compound & space group & case & functional & remark & formation energy for E$_{F}$ in the middle of the band gap [eV] \\
\hline
Cu$_{4}$Na$_{2}$S$_{3}$ & C2/m & phosphorus atom occupying a sulfur lattice site (P$_\text{S}$), 4i site, fractional coordinates 0.03, 0, 0.77, growth regime where this defect forms most readily & r2SCAN with HSE06 band edges & - & 0.43 \\
löllingite (FeAs$_{2}$) & - & vacancy on the iron sublattice (V$_\text{Fe}$), in the growth limit that most favours this defect & r2SCAN with HSE06 band edges & - & 1.90 \\
TiCaTeO$_{6}$ & P312 & lithium atom occupying a calcium lattice site (Li$_\text{Ca}$), in the growth limit that most favours this defect & r2SCAN with HSE06 band edges & - & 1.74 \\
Mo$_{4}$Y$_{2}$O$_{15}$ & P2$_{1}$/c & zirconium atom occupying an yttrium lattice site (Zr$_\text{Y}$), in the growth limit that most favours this defect & r2SCAN with HSE06 band edges & further charges may be stable & -0.52 \\
As$_{2}$Se$_{2}$S & C2/m & selenium-on-sulfur antisite defect (Se$_\text{S}$), in the growth limit that most favours this defect & r2SCAN+rVV10 with HSE06 band edges & - & -0.05 \\
Te$_{2}$Se & P6$_{3}$mc & iodine atom occupying a selenium lattice site (I$_\text{Se}$), in the growth limit that most favours this defect & r2SCAN+rVV10 with HSE06 band edges & - & 0.97 \\
LaAs2 & P21/c & interstitial H, in the growth that favours it most & r2SCAN+rVV10 with HSE06 band edges & further charges may be stable & 1.30 \\
MgCd4S5 & I-4 & Cd on Mg's site, in the growth that favours it most & r2SCAN+rVV10 with HSE06 band edges & - & -0.05 \\
Be$_{3}$ZnSe$_{4}$ & P$\bar{4}$3m & vacancy on the zinc sublattice (V$_\text{Zn}$), in the growth limit that most favours this defect & r2SCAN with HSE06 band edges & further charges may be stable & 0.35 \\
BiO$_{2}$ & C2/c & chlorine atom occupying an oxygen lattice site (Cl$_\text{O}$), Wyckoff position 8f (0.18, 0.44, 0.66), chemical potentials set by the host's decomposition products & r2SCAN with HSE06 band edges & further charges may be stable & 1.77 \\
Bi$_{3}$Ca$_{5}$F & I4/mcm & fluorine self-interstitial (F$_\text{i}$), in the growth limit that most favours this defect & r2SCAN+rVV10 with HSE06 band edges & - & 0.47 \\
Tm$_{3}$B$_{5}$O$_{12}$ & Pmna & beryllium atom occupying a boron lattice site (Be$_\text{B}$), 8i site, fractional coordinates 0.2, 0.47, 0.15, growth regime where this defect forms most readily & r2SCAN with HSE06 band edges & further charges may be stable & -0.69 \\
orthorhombic BaF$_{2}$ & Pnma & vacancy on the fluorine sublattice (V$_\text{F}$), 4c position, (x, y, z) = (0.47, 0.25, 0.83), growth chemical potentials minimizing the defect's E$_{form}$ & r2SCAN with HSE06 band edges & - & -1.77 \\
GaCuLa$_{2}$Se$_{5}$ & Cmc2$_{1}$ & silicon atom occupying a gallium lattice site (Si$_\text{Ga}$), in the growth limit that most favours this defect & r2SCAN+rVV10 with HSE06 band edges & - & 0.93 \\
α-SrSiO$_{3}$ & C2/c & aluminum atom occupying a silicon lattice site (Al$_\text{Si}$), 8f position, fractional coordinates 0.12, 0.46, 0.25, synthesis conditions most favouring the defect & r2SCAN with HSE06 band edges & further charges may be stable & 0.31 \\
AlAgSiSe$_{4}$ & I$\bar{4}$ & silicon-on-aluminum antisite defect (Si$_\text{Al}$), in the growth limit that most favours this defect & r2SCAN+rVV10 with HSE06 band edges & further charges may be stable & 0.83 \\